Computed values

- Mg3CdBeSeTe4 (space group Cm): DFT-PBEsol lowest zone-center optical phonon frequency (negative if imaginary) 30.43 cm⁻¹
- Ba4Mg3Cu (space group No. 123): DFT-HSE06 lowest zone-center optical phonon frequency (negative if imaginary) 26.66 cm⁻¹
- NbMnNi2 (space group No. 139): DFT-PBEsol lowest zone-center optical phonon frequency (negative if imaginary) 195.9 cm⁻¹
- Ni5In3 (space group No. 65): DFT-PBEsol lowest zone-center optical phonon frequency (negative if imaginary) 74.44 cm⁻¹